Computed values

the aqueous oxidation of the Si-Si bond of SiH2(SiH3)-SiH3 (a cluster model of silicon) by H2O2, 6 further explicit waters, etchant at 1 mol/L, multistep oxidation by LC-ωPBE-D3(BJ)/SMD//B3LYP-D4 (remark: this method missed its lab check) -> largest free energy barrier at 25 °C measured from the reactants or any preceding minimum 144.3 kJ mol⁻¹, log10(k_Eyring/s⁻¹) per bond at 25 °C with 1 mol/L etchant -12.5
Sb on Ti's site in amorphous TiSi, mean over sites by PBEsol on r2SCAN geometries (remark: not checked against measurements; a learned potential made the glass; some hops differ from the host atom's; sites were chosen for an easy hop of the host's atom) -> dopant–vacancy pair binding energy, adjacent Ti vacancy, positive if attractive -0.09 eV
ordered Hf0.5Zr0.5O2 in #7, substitutional Y impurity at the Hf site, polar orthorhombic phase, Hf and Zr in alternate (001) planes, charge 0, spin 1/2, about C1 symmetry, nucleus: Y with 7 O at 2.15 to 2.43 Å, part of the defect, 4.66 Å from the atom with the most spin by r2SCAN on HSE06 geometries (remark: a lower, rearranged state exists; the defect's images may have set the spin's place; the isotropic part lacks core polarization) -> isotropic HFCC of ⁸⁹Y -2.59 MHz, anisotropic ⁸⁹Y hyperfine parameter b (A∥ = a + 2b) -1.59 MHz
α-cristobalite SiO2(101) with 4.9 NH2 per nm², etch step (*O)3Si(NH2) + HF(g) → (*O)3SiF + NH3(g) (HF replacing NH2), 1.63 nm² cell by HSE06-D3(BJ)//r2SCAN+rVV10 with a CCSD(T) cluster correction (remark: r2SCAN+rVV10 missed its lab check on barriers; the surface is metastable, as it has a lower form) -> E_act (adsorbed reactants → TS) 1.07 eV, transition-state energy minus the sum of the isolated reactant energies 0.49 eV, backward barrier from the surface-bound products 1.54 eV
the aqueous oxidation of the Si-Sn bond of SiH2(OH)-SnH3 (a cluster model of SiGeSn) by H2O2, 3 further explicit waters, etchant at 1 mol/L, multistep oxidation by LC-ωPBE-D3(BJ)/SMD//B3LYP-D4 (remark: this method missed its lab check) -> ΔG(INT1, adduct) at 25 °C relative to separated reactants 78.4 kJ mol⁻¹, G_rel of intermediate 2 (adduct, 25 °C, reference: reactants at infinite separation) 39.3 kJ mol⁻¹, Gibbs free energy of TS3 relative to separated reactants, Sn-O formation with Si-Sn and O-O cleavage and H transfer, at 25 °C 91.0 kJ mol⁻¹
SiH3SiH2 on the Si-terminated IrSi(011) surface (axes b < a < c) with a precoverage of 7.6 Si per nm², supercell area of 1.57 nm² by rev-vdW-DF2 (remark: this method missed its lab check on clean surfaces; an adsorbate has partly split) -> ΔE_ads relative to the clean surface (positive = weaker adsorption) 1.17 eV
h-BN in P63/mmc, Al on B's site next to Al on B's site, at the measured lattice, charge +1, spin 1/2, about C2 symmetry, nucleus: N with 3 B at 1.43 to 1.47 Å, 2.42 Å from the atom with the most spin, mean of 2 alike by r2SCAN on HSE06 geometries -> ¹⁴N nuclear quadrupole coupling constant 0.57 MHz, spin-up minus spin-down electron count in the atom's Voronoi cell 0.028 electrons
wurtzite BeO in P63mc, interstitial Ta by HSE06 hybrid DFT (remark: a lower state may be missing; spin-orbit coupling matters here, and is left out; less sure for a partly filled d or f shell; an unsure finite-size correction; the host's gap may be too narrow; the guest may have taken a host atom's site; this method missed its lab check) -> charge-state transition level (4+/5+) referenced to the VBM 2.28 eV, charge-state transition level (4+/5+) under the CBM 7.29 eV
gaseous Ti(NH2)(NMe2), name: amido(dimethylamido)titanium by G0W0@ωB97X-D3(BJ)//ωB97X-D3(BJ) (remark: not checked against measurements; a structure keeps a stray imaginary mode) -> BE of occupied level 1 (levels counted from the highest, degeneracies grouped) 6.1 eV, BE of occupied level 2 (levels counted from the highest, degeneracies grouped) 6.9 eV, BE of occupied level 3 (levels counted from the highest, degeneracies grouped) 8.3 eV, BE of occupied level 4 (levels counted from the highest, degeneracies grouped) 9.0 eV, BE of occupied level 5 (levels counted from the highest, degeneracies grouped) 10.9 eV, BE of occupied level 6 (levels counted from the highest, degeneracies grouped) 12.1 eV
intermediate in the aqueous cleavage of the Si-C bond of Si(OH)2F-CH3 (a cluster model of a low-k organosilicate) by F⁻ with NH4⁺, 3 further explicit waters, etchant at 1 mol/L, its parts already together, associative path; at this point: adduct by B3LYP-D4/C-PCM -> internuclear distance of the scissile Si–C bond to the leaving group 1.870 Å
crystalline InGaZnO4 (R3m) at a substitutional I doping level of 1.4×10²¹/cm³ (O-site fraction 2.78%), layered crystal, Ga and Zn never sharing a layer, neutral dopant supercell, site bonded to 1 Ga and 3 Zn, cell not relaxed after doping (undoped r2SCAN lattice), no spin-orbit by TASK on r2SCAN geometries (remark: not checked against measurements) -> electron–dopant coupling strength (RMS matrix element × cell volume, Δk = 0.73 Å⁻¹, 1.51 eV from the CB edge) 49 eV Å³
AlMe2(OiPr) adsorbed on chlorinated monoclinic HfO2(-111), with 2.3 terminal Cl and 6.9 bridging Cl per nm², 0.76 intact molecules per nm² by rev-vdW-DF2//r2SCAN+rVV10 (remark: not checked against measurements; counts from the monomer, though the vapour can be largely dimers) -> energy of adsorption, negative when adsorption is favorable -0.70 eV
amorphous In-Ga oxide (In:Ga = 2:1), O atom (bonded to 2 In and 1 Ga; 3.70 Å from the defect) at interstitial H (charge +1; as a hydroxyl; nearest metals Ga at 2.4 Å, In at 2.6 Å, Ga at 2.7 Å, In at 2.7 Å and Ga at 2.8 Å) by r2SCAN meta-GGA (remark: such values missed their lab check; a learned potential made the glass) -> oxygen-17 quadrupolar coupling C_Q 5.96 MHz, quadrupolar asymmetry parameter η_Q 0.07
ordered Ga0.75Al0.25P in #215, substitutional Mn impurity at the Ga site, atomically ordered alloy by DD-RSH-CAM (remark: this charge state isn't settled) -> d_NN(Mn–P) at q = +1 2.42 Å, Mn dopant offset from the lattice site at q = +1 0.03 Å, d_NN(Mn–P) at q = 0 2.45 Å, Mn dopant offset from the lattice site at q = 0 0.00 Å, d_NN(Mn–P) at q = -1 2.46 Å, Mn dopant offset from the lattice site at q = -1 0.00 Å
a 4-atom Sb cluster on W(110), with half a layer of O in threefold hollows (2×1), lowest heaped or upright form by r2SCAN+rVV10 -> minimum Sb–Sb distance within the cluster 2.83 Å, minimum distance to surface W atoms 2.87 Å, total Bader charge of the cluster 0.09 e, total Hirshfeld spin moment of the cluster 0.0 μ_B, adhesion energy of the cluster to the support, without cluster relaxation energy (positive = attractive) 3.77 eV
antipolar Pbca ZrO2 co-doped with 3.12% La on the cation sublattice and 1.56% Cl on the anion sublattice, fully relaxed, single Zr31LaO63Cl SQS by r2SCAN meta-GGA (remark: not checked against measurements) -> minimum pseudocubic lattice parameter 5.077 Å, median of the three pseudocubic lattice parameters 5.131 Å, pseudocubic long-axis length 5.302 Å
β-Si3N4(0001) (NH2: 6.0 nm⁻², NH: 6.0 nm⁻²), band of the N-H stretch of hydrogen-bonded NH bonded to two Si (the higher in wavenumber of 2 such; one mode per cell) at the reacting site after the step N-H* + SiHCl3 → N-SiHCl2* + HCl, 1.5 nm² surface cell by r2SCAN+rVV10 (remark: not checked against measurements; the product may have lower forms) -> absolute IR intensity A per cell (E-field perpendicular to the surface) 19 km/mol
product complex for the gas-phase ligand-exchange reaction WF6 + Ga(CH3)3 → W(CH3)F5 + Ga(CH3)2F, singlet state by ωB97X-D3(BJ) -> entropy relative to the separated reactants at 298 K and 1 bar -170.5 J/(mol K), F–Ga distance for the extra bond between the two reactants 2.00 Å, MBO(F–Ga) for the additional bond between reactants 1 and 2 0.36, q_Hirshfeld (first reactant fragment) -0.24 e
OsAl in #221, Y diffusing by the vacancy mechanism, substituting for Os, as a complex with a vacant Os site by optB86b-vdW on r2SCAN geometries (remark: the same calculation in r2SCAN missed its lab check; an upper bound) -> Q at fixed vacancy concentration 2.50 eV
ordered Ga0.875Al0.125As in #216, Ti interstitial, atomically ordered alloy by DD-RSH-CAM -> d_NN(Ti–Ga) at q = +2 2.68 Å, d_NN(Ti–Ga) at q = +1 2.63 Å
cubic ZnS:Al (F-43m) with Al_Zn on 1.56% of Zn sites, 4.0×10²⁰ cm⁻³, neutral dopants arranged periodically, fixed undoped r2SCAN cell, without spin-orbit interaction by r2SCAN meta-GGA (remark: not checked against measurements) -> Fermi level relative to the conduction band minimum in the rigid-band model of the undoped host with the same number of electrons 0.732 eV, DOS at the Fermi level in the rigid-band approximation (undoped host, same electron density) 1.1e+21 per eV per cm³
gallium mononitride, substitutional Cd impurity at the Ga site complexed with a substitutional S impurity at the N site, charge +1, spin 1/2, about C1 symmetry, nucleus: S with 3 Ga at 2.22 to 2.24 Å and 1 Cd at 2.40 Å, part of the defect, 3.48 Å from the atom with the most spin by HSE06 hybrid DFT (remark: the isotropic part lacks core polarization) -> ³³S HFC tensor principal component (smallest in magnitude) -3.47 MHz, ³³S HFC tensor principal component (intermediate in magnitude) -3.85 MHz, sulfur-33 hyperfine interaction principal value of greatest magnitude 4.64 MHz
reaction Ni(acac)2(g) + 2 SiH4(g) → NiSi2(s) + 2 CH2CCHCCH(g) + 3 H2(g) + 4 H2O(g), acac: acetylacetonate by r2SCAN+rVV10//rev-vdW-DF2 (remark: this method missed its lab check, putting depositions too far uphill) -> electronic reaction energy ΔE_r 6.83 eV, Gibbs free energy change at 200 °C for gaseous reactants and products each at 1 bar 2.01 eV, Gibbs free energy change at 300 °C for gaseous reactants and products each at 1 bar 1.08 eV, Gibbs free energy change at 400 °C for gaseous reactants and products each at 1 bar 0.15 eV
a Si vacancy near the interface of Si4O5N2 on Si(001), 2.1 Å into the Si from interface 1, at a site bonded to 4 Si by HISS (remark: one site in one model; one charge is only metastable; the same calculation in HSE06 missed its lab check) -> defect level (+2/+1) above E_V of silicon -0.05 eV, defect level (-1/-2) above E_V of silicon 1.84 eV